DFT results

When Ti2Au2C (R-3m) is calculated with HSE06, the C33 is 264.7 GPa, the C44 is 60.78 GPa, the Hill-averaged Poisson ratio is 0.305, the longitudinal wave speed c_L in a polycrystal is 4.682 km/s, the transverse elastic wave velocity in the polycrystal is 2.482 km/s and the Debye temperature from elastic wave velocities is 337.9 K.
When BaLa5S8 (I-4) is calculated with HSE06, the C33 is 115.3 GPa, the C44 is 32.59 GPa, the Hill-averaged Poisson ratio is 0.349, the longitudinal wave speed c_L in a polycrystal is 4.438 km/s, the transverse elastic wave velocity in the polycrystal is 2.137 km/s and the Debye temperature from elastic wave velocities is 246.4 K.
We ran HSE06 on Ac2SeH4 (R-3m) and found that its C33 is 120.4 GPa, its C44 is 30.03 GPa, its Hill-averaged Poisson ratio is 0.243, its longitudinal wave speed c_L in a polycrystal is 4.023 km/s, its transverse elastic wave velocity in the polycrystal is 2.343 km/s and its Debye temperature from elastic wave velocities is 299.9 K.
We ran PBEsol on Cd4SSe2Te (P-4m2) and found that its C33 is 61.17 GPa, its C44 is 20.92 GPa, its Hill-averaged Poisson ratio is 0.366, its longitudinal wave speed c_L in a polycrystal is 3.591 km/s, its transverse elastic wave velocity in the polycrystal is 1.650 km/s and its Debye temperature from elastic wave velocities is 180.7 K.
We ran HSE06 on Sc4ZrCd5 (P4/mmm) and found that its C33 is 96.39 GPa, its C44 is 69.88 GPa, its Hill-averaged Poisson ratio is 0.283, its longitudinal wave speed c_L in a polycrystal is 4.500 km/s, its transverse elastic wave velocity in the polycrystal is 2.475 km/s and its Debye temperature from elastic wave velocities is 293.4 K.
We ran PBEsol on Pb4Hg2Se5Te (P-3m1) and found that its C33 is 78.20 GPa, its C44 is 20.94 GPa, its Hill-averaged Poisson ratio is 0.353, its longitudinal wave speed c_L in a polycrystal is 3.028 km/s, its transverse elastic wave velocity in the polycrystal is 1.445 km/s and its Debye temperature from elastic wave velocities is 161.0 K.
We ran r2SCAN on Cs2CuAsCl6 (Fm-3m) and found that its C33 is 41.97 GPa, its C44 is 20.61 GPa, its Hill-averaged Poisson ratio is 0.366, its longitudinal wave speed c_L in a polycrystal is 3.632 km/s, its transverse elastic wave velocity in the polycrystal is 1.671 km/s and its Debye temperature from elastic wave velocities is 189.0 K.
When ScRhSnAl4 (P4/mmm) (constrained to the ScRhGaAl4 lattice) is calculated with HSE06, the C33 is 257.5 GPa, the C44 is 49.93 GPa, the Hill-averaged Poisson ratio is 0.288, the longitudinal wave speed c_L in a polycrystal is 6.490 km/s, the transverse elastic wave velocity in the polycrystal is 3.538 km/s and the Debye temperature from elastic wave velocities is 459.2 K.
We ran PBEsol on GaAl3P3Bi (R3m) and found that its C33 is 129.6 GPa, its C44 is 32.56 GPa, its Hill-averaged Poisson ratio is 0.277, its longitudinal wave speed c_L in a polycrystal is 5.412 km/s, its transverse elastic wave velocity in the polycrystal is 3.006 km/s and its Debye temperature from elastic wave velocities is 351.5 K.
We ran PBEsol on Na2AlF6 (P-3m1) (at 15 gigapascals) and found that its C33 is 152.1 GPa, its C44 is 29.63 GPa, its Hill-averaged Poisson ratio is 0.365, its longitudinal wave speed c_L in a polycrystal is 6.679 km/s, its transverse elastic wave velocity in the polycrystal is 3.075 km/s and its Debye temperature from elastic wave velocities is 490.8 K.
When YCuPb (P63/mmc) is calculated with r2SCAN, the C33 is 83.93 GPa, the C44 is 50.62 GPa, the Hill-averaged Poisson ratio is 0.252, the longitudinal wave speed c_L in a polycrystal is 3.909 km/s, the transverse elastic wave velocity in the polycrystal is 2.252 km/s and the Debye temperature from elastic wave velocities is 263.2 K.
When RbLiWO4 (P63) (constrained to the RbLiCrO4 lattice) is calculated with HSE06, the C33 is 80.10 GPa, the C44 is 2.84 GPa, the Hill-averaged Poisson ratio is 0.434, the longitudinal wave speed c_L in a polycrystal is 3.275 km/s, the transverse elastic wave velocity in the polycrystal is 1.115 km/s and the Debye temperature from elastic wave velocities is 147.6 K.
We ran PBEsol on Ta3CrW2C3 (P3m1) (constrained to the Ta3NbW2C3 lattice) and found that its C33 is 386.6 GPa, its C44 is 106.2 GPa, its Hill-averaged Poisson ratio is 0.253, its longitudinal wave speed c_L in a polycrystal is 5.290 km/s, its transverse elastic wave velocity in the polycrystal is 3.042 km/s and its Debye temperature from elastic wave velocities is 425.8 K.
We ran r²SCAN+D3(BJ) on Hf3Se2Te4 (P-3m1) and found that its C33 is 35.74 GPa, its C44 is 11.78 GPa and its Hill-averaged Poisson ratio is 0.204.
When NbZrInC (P-3m1) is calculated with r2SCAN, the C33 is 257.1 GPa, the C44 is 95.96 GPa, the Hill-averaged Poisson ratio is 0.225, the longitudinal wave speed c_L in a polycrystal is 6.039 km/s, the transverse elastic wave velocity in the polycrystal is 3.596 km/s and the Debye temperature from elastic wave velocities is 460.4 K.
We ran PBEsol on Sr4IrAg3 (R-3m) and found that its C33 is 74.76 GPa, its C44 is 17.31 GPa, its Hill-averaged Poisson ratio is 0.303, its longitudinal wave speed c_L in a polycrystal is 3.084 km/s, its transverse elastic wave velocity in the polycrystal is 1.639 km/s and its Debye temperature from elastic wave velocities is 183.2 K.